Calculations on gaseous Mo(NH2NH)Br3 with PBE0-D3(BJ)//ωB97X-D3(BJ) (remark: the singlet is spin-contaminated, so the true gap may be twice this) yield an energy of the singlet relative to the triplet of 33.2 kJ/mol.

Calculations on gaseous Ni(SiH3)(dmap) (dmap: 1-dimethylamino-2-propoxide) with ωB97M-V//ωB97X-D3(BJ) (remark: the singlet is spin-contaminated, so the true gap may be twice this) yield an energy of the singlet relative to the triplet of 33.6 kJ/mol.